* pristine C54 TiSi₂(001), Co atom (bonded to 5 C, and to Si of the surface; one of 2 alike) of intact adsorbed dicobalt hexacarbonyl tert-butylacetylene, coverage 0.64 per nm²: r2SCAN ΔSCF on r2SCAN+rVV10 geometries (remark: not checked against measurements; the thin slab distorts; the surface is metastable, as it has a lower form; partly dissociated, with a bond stretched by over 18%; less sure for a transition metal in a compound) core-level Co 2p3/2 binding-energy shift (relative to Co bonded to 5 C and Co in gaseous CCTBA, after adding the adsorbate-free surface's work function) -3.86 eV, initial-state part of the Co 2p3/2 shift (relative to Co bonded to 5 C and Co in gaseous CCTBA, after adding the adsorbate-free surface's work function) -1.43 eV, final-state (screening) part of the Co 2p3/2 shift (relative to Co bonded to 5 C and Co in gaseous CCTBA, after adding the adsorbate-free surface's work function) -2.43 eV
* O vacancy close to the Ge(001)/GeO₂ interface, 5.1 Å into the amorphous GeO2 from interface 2, total charge 0, reaction: Ge-Ge + a free H atom → Ge• + H-Ge, or a bridge of H: r2SCAN+rVV10 (remark: one path at one site in one model; the start was held apart, and is no minimum; may include a change elsewhere in the stack; not checked against measurements) ΔE_rxn -2.15 eV
* O-transfer channel of the gas-phase IrCl₃ + N₂O reaction leading to IrOCl₃ + N₂: transition-state theory with Eckart tunneling on ωB97M-V//ωB97X-D3(BJ) (remark: this method missed its lab check on rates; needs a change of spin, so may be far slower; strong spin-orbit coupling is left out; a far lower saddle may exist) log10 of the HPL rate coefficient (cm³ molecule⁻¹ s⁻¹) on the triplet PES at 100 °C -20.5, log10 of the HPL rate coefficient (cm³ molecule⁻¹ s⁻¹) on the triplet PES at 200 °C -18.9, log10 of the HPL rate coefficient (cm³ molecule⁻¹ s⁻¹) on the triplet PES at 300 °C -17.8, log10 of the HPL rate coefficient (cm³ molecule⁻¹ s⁻¹) on the triplet PES at 400 °C -17.0
* diffusion of the pair of substitutional Ag and a vacancy on Al sites in bulk Al3Sc: RPBE (remark: the same calculation in r2SCAN missed its lab check) migration energy 0.96 eV
* Al(CH₃)₃Cl* → Al(CH₃)₃* + Cl* on the Al-terminated NiAl(100) surface: harmonic transition-state theory on RPBE//rev-vdW-DF2 (remark: a bond is so stretched that an adsorbate may be little more than its pieces) log10 of the forward rate constant in s⁻¹ at 200 °C 12.3, log10 of the forward rate constant in s⁻¹ at 300 °C 12.3, log10 of the forward rate constant in s⁻¹ at 400 °C 12.3
* 4H-SiC [P63mc], S on C's site next to interstitial N, 4H polytype, charge 0, spin 1/2, on the hexagonal site of C, about C1 symmetry, nucleus: C with 4 Si at 1.86 to 1.90 Å, 1.86 Å from the atom with the most spin: PBEsol on HSE06 geometries (remark: this charge is never the stable one; rough, as it's sensitive to the k-mesh) ¹³C Fermi contact term a 21.7 MHz, ¹³C anisotropic hyperfine parameter b (A∥ = a + 2b) 1.72 MHz
* monoclinic ZrO2 [P21/c], Nb on Zr's site next to Sc on Zr's site, charge -1, spin 1/2, about C1 symmetry, nucleus: Zr with 7 O at 2.04 to 2.29 Å, 3.41 Å from the atom with the most spin: PBEsol on HSE06 geometries (remark: not checked against measurements) ⁹¹Zr quadrupole coupling constant CQ -23.6 MHz
* InAl3As4 [P-43m], Sr on Al's site, an ordered alloy: DD-RSH-CAM (remark: this method missed its lab check) (-/0) CTL above the VBM 0.56 eV, (-/0) CTL below the CBM 1.70 eV
* monoclinic HfO₂, Sr_Hf-Cuᵢ, in its lowest form at each charge: DD-r2SCAN (remark: not checked against measurements) Ω_rel for q = -1 with EF at the valence-band maximum 17.3 Å³, relaxation volume of the defect with charge -1, electron chemical potential at the CBM 16.1 Å³, dE_f/dε_∥ ((001) biaxial strain, tension positive, charge state -1, EF = E_VBM) -413 meV/%, ∂E_form/∂ε for [100] uniaxial loading with free lateral relaxation, tensile strain positive, charge -1, Fermi energy at the VBM -155 meV/%
* anatase TiO₂(001) with a terminal hydroxyl coverage of 4.7 OH/nm², reaction O-TiI3* + H2O → O-TiI2(OH)* + HI (co-reactant's ligand exchange; following O-H* + TiI4 → O-TiI3* + HI; the grafted Ti is bonded to one O and one OH of the surface), 1.28 nm² cell: r2SCAN+rVV10 (remark: this method missed its lab check on barriers; a higher saddle may lie on the way; the barrier may be largely the molecule's release from another site; the saddle covers only part of the step) activation barrier from the adsorbed state 1.00 eV, ETS − E(separated reactants) -0.01 eV, activation energy of the reverse reaction starting from an intermediate 0.55 eV, overall activation energy, largest rise from any state to a later one, with desorption included 1.00 eV
* hydroxylated (0001) slab of wurtzite ZnO (bridging OH: 5.6 nm⁻²), N atom (in C6H15InN; bonded to 3 C; accepting an H bond from O) of the adsorbed product of the step O-H* + InMe2(dmp) → O-InMe(dmp)* + CH4 (dmp = 3-dimethylaminopropyl), coverage 0.92 per nm²: PBEsol ΔSCF on r2SCAN+rVV10 geometries (remark: its lab check passed, but had no case like this; the slab has an unscreened polarization field; the slab's own field lowers the top's lines by roughly 0.2 eV against the substrate's; the product may have lower forms) N 1s core-level binding energy (CLBE, from the surface's pre-adsorption vacuum level, aligned to one measured peak) 403.26 eV
* gas-phase protolysis Ni(CH2CHCH2)Cp + (CH3)3CNH2 → Ni((CH3)3CNH)Cp + CH3CHCH2: ωB97X-D3(BJ) change in entropy from reactants to products at 298 K and 1 bar 34.2 J/(mol K), zero-point energy correction to the reaction enthalpy -6.9 kJ mol⁻¹
* β-Ga₂O₃ [C2/m, monoclinic], Ca_Ga-N_O, charge +3, at a 6-fold site of Ga and a 3-fold site of O, C1 symmetry, local vibrational mode: the 2nd highest of 2, an asymmetric O-N-O stretch: DFT (r2SCAN) kinetic energy distribution (KED) fraction for the N atom in the defect 0.61, modal KE fraction (O neighbour, 1.37 Å from defect N) 0.18, modal KE fraction (O neighbour, 1.35 Å from defect N) 0.12
* amorphous multicomponent oxide with In, Ga and Zn cations in a mole ratio of 3:1:1, Ga atom (with a share of the trapped electrons; neighbours O at 1.89, 1.91 and 1.93 Å; nearest metal Zn at 2.43 Å; 4.11 Å from the defect) at interstitial H (charge -1; as a hydroxyl; nearest metals In at 2.6 Å, Zn at 2.8 Å, In at 2.8 Å, In at 2.9 Å and In at 3.0 Å): DFT (r2SCAN) (remark: such values missed their lab check; a learned potential made the glass; it may ionize in a larger cell; metals trap two of the electrons, and in HSE06 such forms are almost never as stable as charge +1; includes a lasting rearrangement of the glass) ⁷¹Ga QCC (C_Q) -21.0 MHz, quadrupole asymmetry parameter η 0.44
* ordered Hf₀.₅Zr₀.₅O₂ [P2₁, monoclinic], Sr_Hf defect, an ordered alloy: DFT (r2SCAN) Bader charge of the Sr atom in charge state 0 1.61 e, Bader charge of the Sr atom in charge state -2 1.58 e
* TiC [Fm-3m], dissolved Sb, rich limits set by the pure elements or spontaneous vacancies, ignoring other compounds: DFT (r2SCAN) (remark: this method missed its lab check; this route is in doubt) equilibrium activation energy for diffusion by the Ti vacancy mechanism, relative to its most stable site (Ti-rich limit) 8.78 eV, equilibrium activation energy Q for diffusion via Ti vacancies in the C-rich limit, measured from its lowest-energy site 7.98 eV
* Cl loss from adsorbed Si₂Cl₆ to give SiCl₂SiCl₃* and Cl* on the Ni/Si termination of NiSi(111) after preadsorption of 2.6 PF₃/nm², 1.16 nm² cell: harmonic transition-state theory on optB88-vdW//rev-vdW-DF2 (remark: the same calculation in rev-vdW-DF2 missed its lab check on clean surfaces' barriers; the saddle is mainly another motion than the bond's breaking; may be too fast, as any rise to the separated fragments isn't counted) log10 of the forward rate constant in s⁻¹ at 200 °C 5.5, log10 of the forward rate constant in s⁻¹ at 300 °C 6.6, log10 of the forward rate constant in s⁻¹ at 400 °C 7.4, decadic logarithm of the reactive sticking coefficient at 300 °C in the absence of blocking by the layer -4.9
* MgO [Fm3̄m, cubic], Cr_Mg defect, charge +1, spin 3/2, about Oh symmetry: hybrid DFT (HSE06) total chromium spin population 2.85 electrons, total magnesium spin population 0.01 electrons, total oxygen spin population 0.14 electrons
* substitutional N on the O site near the interface of Al₂SiO₅ on GaN(0001), 0.8 Å into the amorphous Al2SiO5 from interface 1, the Ga face, (0001), of GaN against Al2SiO5, at a site bonded to 2 Al + 1 Ga: hybrid DFT (HSE06) (remark: one site in one model) total spin magnetic moment (q = +1) 0.00 μ_B, shortest bond distance from the N atom, to a neighbouring O, charge state +1 1.575 Å, IAO partial charge on N (charge state +1) -0.63 e
* β-Si₃N₄(0001) slab capped with 6.0 NH₂/nm² and 6.0 NH/nm², etch step (*N)2(*NH)Si(OCH3) + HF(g) → (*N)2(*NH)SiF + CH3OH(g) (HF replacing OCH3), 1.50 nm² cell: RPBE//r2SCAN+rVV10 (remark: r2SCAN+rVV10 missed its lab check on barriers) energy barrier from the adsorbed reactants to the transition state 2.08 eV
* the reaction HCOOH* + F* → HCOO* + HF* on Ir(211) precovered with 12.8 F per nm², 1.09 nm² cell: r2SCAN+rVV10//rev-vdW-DF2 (remark: the same calculation in rev-vdW-DF2 missed its lab check on clean surfaces' barriers; the layer rearranges into a higher form than its reference, and a lower one may exist) activation energy relative to the separately adsorbed reactants 0.33 eV
* amorphous multicomponent oxide with In, Ga and Zn cations in a mole ratio of 1:4:1, Zn atom (bonded to 5 O; to 4 O without the defect; 2.83 Å from the defect) at interstitial H (charge +1; as a hydroxyl; nearest metals Ga at 2.4 Å, Ga at 2.6 Å, In at 2.6 Å, Zn at 2.8 Å and In at 3.3 Å): DFT (r2SCAN) (remark: such values missed their lab check; a learned potential made the glass; includes a lasting rearrangement of the glass) electric quadrupole interaction constant C_Q(⁶⁷Zn) -24.8 MHz, quadrupole asymmetry parameter η 0.55
* gas-phase dissociation YCl3(SMe2) → YCl3 + Me2S: CCSD(T)//ωB97X-D3(BJ) (remark: not checked against measurements) dissociation energy at 0 K 1.29 eV
* zinc-blende GaSb [F4̄3m, cubic], Co_Ga defect, in its lowest form at each charge: DFT (r2SCAN) (remark: not checked against measurements) elastic dipole P at charge -1, Fermi level at the valence band maximum, with Pij = P δij (positive for expansion of the host) -2.6 eV